Calculated properties

formula, case, method, remark, result
reaction Rh(MeCp)(chd)(g) + 33/4 CH3OH(g) → Rh(s) + 33/4 CO(g) + 12 CH4(g), "chd: 1,3-cyclohexadiene", ωB97M(2) with measured sublimation enthalpies, the same calculation in ωB97M-V missed its lab check, reaction enthalpy at 298 K -3.54 eV
Ga-Zn-O in the amorphous phase (Ga:Zn at. ratio 2:1), "O atom (bonded to 2 Ga and 1 Zn; 2.98 Å from the defect) at an O vacancy holding one H (charge +1; as H on metal; the missing O was bonded to 2 Ga and 1 Zn; nearest metals Ga at 1.6 Å, Zn at 2.4 Å, Ga at 2.4 Å, Ga at 3.1 Å and Ga at 3.1 Å)", HSE06 on r2SCAN geometries, such values missed their lab check; a learned potential made the glass, quadrupole coupling C_Q of ¹⁷O 5.18 MHz